Crystal	Space group	Theory	Result
V2Ru	Cmcm, No. 63	r²SCAN	states at the Fermi level per eV per atom of its element (V 3d) 0.64; states at the Fermi level per eV per atom of its element (Ru 4d) 0.27
Nb4InC2As	P-6m2, No. 187	r²SCAN	states at the Fermi level per eV per atom of its element (Nb 4d) 0.68; states at the Fermi level per eV per atom of its element (In 5s) 0.029; states at the Fermi level per eV per atom of its element (In 5p) 0.20; states at the Fermi level per eV per atom of its element (C 2p) 0.085; states at the Fermi level per eV per atom of its element (As 4s) 0.030; states at the Fermi level per eV per atom of its element (As 4p) 0.12
Sc4In2O	I4/mmm, No. 139	r²SCAN	states at the Fermi level per eV per atom of its element (Sc 3d) 0.29; states at the Fermi level per eV per atom of its element (In 5s) 0.006; states at the Fermi level per eV per atom of its element (In 5p) 0.056; states at the Fermi level per eV per atom of its element (O 2p) 0.006
Cu2FeO4	I41/amd	r2SCAN+U	states at the Fermi level per eV per atom of its element (Cu 3d) 0.35; states at the Fermi level per eV per atom of its element (Fe 3d) 0.24; states at the Fermi level per eV per atom of its element (O 2p) 0.37
CaPd3As2	C2/m, No. 12	r²SCAN	states at the Fermi level per eV per atom of its element (Ca 3d) 0.20; states at the Fermi level per eV per atom of its element (Pd 4d) 0.33; states at the Fermi level per eV per atom of its element (As 4s) 0.036; states at the Fermi level per eV per atom of its element (As 4p) 0.48
Zr3Cu2	I4/mmm, No. 139	r²SCAN	states at the Fermi level per eV per atom of its element (Zr 4d) 0.89; states at the Fermi level per eV per atom of its element (Cu 3d) 0.072
HfTa3N6	P2_1/m, No. 11	r²SCAN	states at the Fermi level per eV per atom of its element (Hf 5d) 0.12; states at the Fermi level per eV per atom of its element (Ta 5d) 0.46; states at the Fermi level per eV per atom of its element (N 2p) 0.071
Rh3ZnIn3	R-3m	r²SCAN	states at the Fermi level per eV per atom of its element (Rh 4d) 0.51; states at the Fermi level per eV per atom of its element (Zn 3d) 0.007; states at the Fermi level per eV per atom of its element (In 5s) 0.033; states at the Fermi level per eV per atom of its element (In 5p) 0.29
Tb16B4Br23	C2/m, No. 12	r2SCAN+rVV10	states at the Fermi level per eV per atom of its element (Tb 5d) 0.31; states at the Fermi level per eV per atom of its element (B 2p) 0.017; states at the Fermi level per eV per atom of its element (Br 4p) 0.010
CaScIn2	P4/mmm, No. 123	r²SCAN	states at the Fermi level per eV per atom of its element (Sc 3d) 0.44; states at the Fermi level per eV per atom of its element (Ca 3d) 0.20; states at the Fermi level per eV per atom of its element (In 5s) 0.031; states at the Fermi level per eV per atom of its element (In 5p) 0.21
MgCoSn	P4/nmm, No. 129	r²SCAN	states at the Fermi level per eV per atom of its element (Co 3d) 0.68; states at the Fermi level per eV per atom of its element (Sn 5s) 0.018; states at the Fermi level per eV per atom of its element (Sn 5p) 0.36
MgIn(BO3)2	R-3	r²SCAN	states at the Fermi level per eV per atom of its element (In 5s) 0.007; states at the Fermi level per eV per atom of its element (In 5p) 0.014; states at the Fermi level per eV per atom of its element (B 2p) 0.016; states at the Fermi level per eV per atom of its element (O 2p) 0.49